MS2 run on dry ice (carbon dioxide) finished: electron effective mass m* = 0.71 mₑ
DFT-LDA run on CCl₃F₃Si [C2/m] finished: electron effective mass m* = 2.38 mₑ
r2SCAN+D3(BJ) run on SnH8 [I-4m2], at 1 GPa finished: electron effective mass m* = 0.49 mₑ
r2SCAN+D3(BJ) run on ZrMo₂O₈ (zirconium(IV) molybdate) [C2/m], uniaxial strain ε = +0.8% along [001] finished: electron effective mass m* = 1.01 mₑ